According to RPBE, LiPtGa₂ [Fm3̄m] (remark: not checked against measurements) has a ballistic conductance per unit area across the (001) plane of 0.665 ×10¹⁵ S/m², a ballistic conductance per unit area across the (110) plane of 0.646 ×10¹⁵ S/m², a ballistic conductance per unit area across the (111) plane of 0.665 ×10¹⁵ S/m² and a mean ballistic G/A, averaged over all planes of 0.658 ×10¹⁵ S/m². According to PBEsol, Zr₃Cu₄Si₄ [Immm] (relaxed using the r2SCAN functional, a the shortest axis and c the longest) has a ballistic conductance per unit area across the (111) plane of 0.393 ×10¹⁵ S/m². According to HSE06, YRh3 [P63/mmc] (r2SCAN structure) has a ballistic conductance per unit area across the (0001) plane of 0.473 ×10¹⁵ S/m², a ballistic conductance per unit area across the (101̄0) plane of 0.592 ×10¹⁵ S/m², a ballistic conductance per unit area across the (112̄0) plane of 0.618 ×10¹⁵ S/m² and a ballistic conductance per unit area across the (101̄1) plane of 0.595 ×10¹⁵ S/m². According to LAK, C15 LaRh2 [Fd-3m] (r2SCAN structure) has a ballistic conductance per unit area across the (001) plane of 0.443 ×10¹⁵ S/m², a ballistic conductance per unit area across the (110) plane of 0.418 ×10¹⁵ S/m² and a ballistic conductance per unit area across the (111) plane of 0.416 ×10¹⁵ S/m². According to r2SCAN with spin–orbit coupling, La₂Rh₃Si₅ [Ibam] (at the r2SCAN equilibrium geometry, lattice constants ordered c < a < b) has a ballistic conductance per unit area across the (111) plane of 0.310 ×10¹⁵ S/m². At the r2SCAN level, BaPtGe₃ [I4mm] (r²SCAN geometry) shows a ballistic conductance per unit area across the (001) plane of 0.345 ×10¹⁵ S/m², a ballistic conductance per unit area across the (100) plane of 0.436 ×10¹⁵ S/m², a ballistic conductance per unit area across the (110) plane of 0.431 ×10¹⁵ S/m², a ballistic conductance per unit area across the (101) plane of 0.430 ×10¹⁵ S/m² and a ballistic conductance per unit area across the (111) plane of 0.428 ×10¹⁵ S/m². According to HSE06, Y3Ni4B4C3 [I4/mmm] (r2SCAN structure) has a ballistic conductance per unit area across the (001) plane of 0.237 ×10¹⁵ S/m², a ballistic conductance per unit area across the (100) plane of 0.391 ×10¹⁵ S/m², a ballistic conductance per unit area across the (110) plane of 0.423 ×10¹⁵ S/m², a ballistic conductance per unit area across the (101) plane of 0.389 ×10¹⁵ S/m² and a ballistic conductance per unit area across the (111) plane of 0.422 ×10¹⁵ S/m². According to HSE06, Nb₃Ir [Pm3̄n] (r²SCAN geometry) has a ballistic conductance per unit area across the (001) plane of 0.437 ×10¹⁵ S/m², a ballistic conductance per unit area across the (110) plane of 0.449 ×10¹⁵ S/m² and a ballistic conductance per unit area across the (111) plane of 0.467 ×10¹⁵ S/m². According to r2SCAN, Na₃Cu₄S₄ [Pbam] (at the r2SCAN equilibrium geometry, lattice constants ordered c < a < b) has a ballistic conductance per unit area across the (001) plane of 0.354 ×10¹⁵ S/m², a ballistic conductance per unit area across the (100) plane of 0.0307 ×10¹⁵ S/m², a ballistic conductance per unit area across the (010) plane of 0.0237 ×10¹⁵ S/m², a ballistic conductance per unit area across the (110) plane of 0.0299 ×10¹⁵ S/m², a ballistic conductance per unit area across the (101) plane of 0.315 ×10¹⁵ S/m² and a ballistic conductance per unit area across the (011) plane of 0.343 ×10¹⁵ S/m². According to PBEsol, Li₂La₂Si₃ [Cmcm] (r²SCAN meta-GGA geometry, axes labelled b, c, a from longest to shortest) has a ballistic conductance per unit area across the (001) plane of 0.114 ×10¹⁵ S/m², a ballistic conductance per unit area across the (100) plane of 0.115 ×10¹⁵ S/m², a ballistic conductance per unit area across the (010) plane of 0.0679 ×10¹⁵ S/m², a ballistic conductance per unit area across the (110) plane of 0.115 ×10¹⁵ S/m², a ballistic conductance per unit area across the (101) plane of 0.116 ×10¹⁵ S/m² and a ballistic conductance per unit area across the (011) plane of 0.110 ×10¹⁵ S/m². At the r2SCAN with spin–orbit coupling level, Ta₄N₅ [I4/m] (r²SCAN geometry) shows a ballistic conductance per unit area across the (001) plane of 0.749 ×10¹⁵ S/m², a ballistic conductance per unit area across the (100) plane of 0.242 ×10¹⁵ S/m², a ballistic conductance per unit area across the (110) plane of 0.250 ×10¹⁵ S/m², a ballistic conductance per unit area across the (101) plane of 0.680 ×10¹⁵ S/m² and a ballistic conductance per unit area across the (111) plane of 0.629 ×10¹⁵ S/m². According to r2SCAN, Cu3Au-type ScPt₃ (r²SCAN geometry) has a ballistic conductance per unit area across the (001) plane of 0.720 ×10¹⁵ S/m², a ballistic conductance per unit area across the (110) plane of 0.728 ×10¹⁵ S/m² and a ballistic conductance per unit area across the (111) plane of 0.762 ×10¹⁵ S/m². At the r2SCAN level, LaMgRh [Pnma] (r²SCAN meta-GGA geometry, axes labelled c, a, b from longest to shortest) shows a ballistic conductance per unit area across the (111) plane of 0.321 ×10¹⁵ S/m². According to HSE06, La₂InSi₂ [Pbam] (at the r2SCAN equilibrium geometry, lattice constants ordered c < a < b) has a ballistic conductance per unit area across the (111) plane of 0.289 ×10¹⁵ S/m². According to r2SCAN, Mo₂RuB₂ [Pnnm] (at the r2SCAN equilibrium geometry, lattice constants ordered c < a < b) has a ballistic conductance per unit area across the (111) plane of 0.706 ×10¹⁵ S/m².